DFT results

Formula, Space group, Case, Functional, Ratio of maximum to minimum directional lattice thermal conductivity at 300 K from the Boltzmann transport equation with a machine learning interatomic potential, Mean frequency-normalised phonon linewidth at 300 K from MLIP-based Boltzmann transport [%], "Proportion of lattice thermal conductivity due to interband phonon tunnelling at 300 K (Boltzmann transport, machine-learned interatomic potential) [%]", "Γ_4ph/Γ_total of heat-carrying modes (300 K, BTE, ML potential) [%]", Phonon MFP at 50% of cumulative κL at 300 K from the Boltzmann transport equation with an MLIP [nm]
CsMgH₃, P6₃/mmc, temperature: 300, "Boltzmann equation in PET-MAD, on a structure that the potential relaxed and DFT didn't", 20.89, 4.60, 2.00, 11.0, 22.7